DFT results

compound & space group & method & formation enthalpy [eV/atom] \\
\hline
Hf3Ti4TaN8 & R-3m & r2SCAN & -1.79 \\